tetragonal SrCa₆Mg₂ (#123), Cd substitutional on Ca (site 2 of 3), 1 out of 24
functional: optPBE-vdW
remark: doubtful: it includes the strain energy of another functional's geometry
substitution energy: -0.48 eV

C11b Ti₂Pd, Ag substitutional on Ti, 1 out of 18
functional: r2SCAN
substitution energy: 1.33 eV